Simulation summary

* Rb2CuCl4 [No. 64]: DFT-LDA local spin moment on Cu 0.19 Bohr magnetons